formula, case, method, remark, "ΔE_seg (bulk Ir substitutional reference, negative = exothermic segregation) [eV]"
Ir (fcc) sigma-9 (221)[1-10] symmetric tilt boundary containing Mo, "substitutional at the most compressed Ir site, one solute per 0.89 nm²", DFT (r2SCAN), this method missed its lab check, 0.10